First-principles data

Q: What does hybrid DFT (HSE06) give for the (Hf_{Al}–Ti_{Al}) defect complex in aluminum nitride AlN (charge -1, spin 3/2, about C1 symmetry, nucleus: Al with 4 N at 1.80 to 1.91 Å, 3.2 Å from the atom with the most spin) (remark: the ground state is unsure)?
A: The ²⁷Al nuclear quadrupole coupling constant (NQCC) is 4.35 MHz, the quadrupole asymmetry parameter is 0.82, the atomic spin population (Voronoi partitioning) is 0.015 electrons, the spin-up minus spin-down s occupation in the atom's PAW sphere is 0.006 electrons, the site-projected net spin of p character (PAW sphere) is 0.007 electrons and the integrated d spin density inside the atomic PAW sphere is 0.002 electrons.